{"compound": "the reaction SiCl4* → SiCl3* + Cl* on Si-terminated MnP-type RhSi(011) (axes b < a < c) precovered with 20.2 Rh per nm²", "system": "1.58 nm² cell", "method": "rev-vdW-DF2", "remark": "the saddle is mainly another motion than the bond's breaking", "Si-Cl distance in the transition state (breaking bond) [Å]": 2.10, "magnitude of the transition state's imaginary frequency (rigid slab) [cm-1]": 94, "net Bader charge on the adsorbate in the transition state [e]": -0.12, "zero-point correction to the forward barrier [eV]": -0.02}
{"compound": "SiCl4(ads) → SiCl3(ads) + Cl(ads) on Si-terminated NiSi2(111), CH2CHCH2-precovered at 5.2 nm⁻²", "system": "1.15 nm² surface supercell", "method": "rev-vdW-DF2", "remark": "the layer has a lower arrangement that the search missed; the surface itself rearranges; the search may have missed a lower arrangement of the layer; the barrier may be too low, as DFT didn't follow the whole path", "Si-Cl distance in the transition state (breaking bond) [Å]": 2.71, "magnitude of the transition state's imaginary frequency (rigid slab) [cm-1]": 79, "net Bader charge on the adsorbate in the transition state [e]": -0.70, "zero-point correction to the forward barrier [eV]": -0.04}
{"compound": "dissociation of SiCl4* into SiCl3* and Cl* on the Si-terminated (112) surface of tetragonal MoSi2 precovered with 8.1 Cl atoms/nm²", "system": "1.24 nm² surface supercell", "method": "rev-vdW-DF2", "remark": "the layer has a lower arrangement that the search missed; the saddle has no imaginary mode on a rigid slab; the surface itself rearranges; the layer rearranges into a higher form than its reference, and a lower one may exist; may include a further rebuilding of the surface; the saddle is mainly another motion than the bond's breaking", "Si-Cl distance in the transition state (breaking bond) [Å]": 3.39, "net Bader charge on the adsorbate in the transition state [e]": -0.87, "zero-point correction to the forward barrier [eV]": -0.03}
{"compound": "the reaction SiClN(CH3)2* → SiN(CH3)2* + Cl* on Sc/Si-terminated ScSi(010) (axes c < a < b)", "method": "rev-vdW-DF2", "remark": "the saddle is mainly another motion than the bond's breaking", "Si-Cl distance in the transition state (breaking bond) [Å]": 2.27, "magnitude of the transition state's imaginary frequency (rigid slab) [cm-1]": 42, "net Bader charge on the adsorbate in the transition state [e]": -1.11, "zero-point correction to the forward barrier [eV]": 0.00}